Calculated properties

[r2SCAN] Bi2 O8 Sb1 Ta1 (space group P2/c, #13): formation energy per atom = -1.80 eV/atom
[RPA@r²SCAN] Co1 Mg1 Sn1 (space group P4/nmm, #129) (remark: doubtful: it includes the strain energy of another functional's geometry): formation energy per atom = -0.12 eV/atom
[r2SCAN] Ir2 Pd1 Pt1 (space group P4/mmm, #123): formation energy per atom = 0.16 eV/atom
[r²SCAN+D3(BJ)] S7 Sn3 Te1 Zr1 (space group Pm, #6): formation energy per atom = -0.79 eV/atom
[SCAN] GeBiTe3 (space group P21/m) (remark: doubtful: it includes the strain energy of another functional's geometry): formation energy per atom = -0.05 eV/atom
[SevenNet-0 (machine-learned potential)] Mg2 Se2 Te1 Zn1 (space group I-4m2, #119): formation energy per atom = -0.93 eV/atom
[r2SCAN] Sc2CS (space group P-4m2): formation energy per atom = -1.16 eV/atom
[PBEsol] Cu1 In1 Ni2 (space group Fm-3m, #225): formation energy per atom = -0.06 eV/atom